DFT results

formula  symmetry  theory  result
orthorhombic Li2AgSb  Cmcm  PBE  G_H 19.05 GPa; isotropic Young's modulus in the Voigt–Reuss–Hill (VRH) scheme 47.62 GPa
rhombohedral ordered Ba2Hg0.5Cd0.5Sn  R-3m  PET-MAD-S 1.6 (machine-learned potential)  G_H 17.18 GPa; isotropic Young's modulus in the Voigt–Reuss–Hill (VRH) scheme 42.98 GPa; elastic constant C11 53.37 GPa; elastic constant C12 17.44 GPa; elastic constant C13 14.78 GPa; elastic constant C33 57.73 GPa